DFT results

Crystal	Space group	Theory	Bulk modulus [GPa]
Rh3Sn2Si	P-62m	DFT (r2SCAN)	156